We ran r2SCAN+rVV10 on a free-standing (101) film of 6 cation layers cut from tetragonal (P42/nmc) ZrO2 (indexed on a 3.6 × 3.6 × 5.2 Å cell, bare, doped with 1 Zn for Zr and 1 O vacancy per 45 Å² cell, dopants in the middle layers) (remark: not checked against measurements; the doped film is only metastable; includes a rearrangement of a face) and found that its Zn solution energy with wurtzite ZnO as source and monoclinic ZrO2 as sink is 1.778 eV per Zn and its size of the change in the vacuum-level discontinuity caused by doping is 0.29 eV.